DFT results

When In3GaP2Sb2 (Cm) is calculated with r2SCAN (remark: without LO-TO splitting), the highest zone-center phonon is 320 cm⁻¹.

We ran MACE-MPA-0 (machine-learned potential) on Ge3Sn3C2 (R3m) and found that its volume is 20.5 Å³ per atom.

When ScRhNiCd (F-43m) is calculated with HSEsol, the theoretical band gap is 0.00 eV.

We ran LDA on HfSnSSe3 (P3m1) (at 4 GPa) and found that its theoretical band gap is 0.00 eV.

We ran HSE06 on NbPtAl2 (P4/mmm) (+0.75% uniaxial strain along [001]) (remark: without LO-TO splitting) and found that its highest zone-center phonon is 344 cm⁻¹.

When LaAuO2 (R-3m) is calculated with HSE06, the theoretical band gap is 3.76 eV.

When Bi4O4TeS (Cmmm) is calculated with MACE-MPA-0 (machine-learned potential) (remark: doubtful: the cell and its end members may not have kept one structure), the energy of mixing from Bi2O2Te and Bi2O2S in the I4/mmm structure is 23.92 meV/atom.

We ran HSEsol on ZrTe2 (P21/m) and found that its theoretical smallest direct gap is 0.782 eV.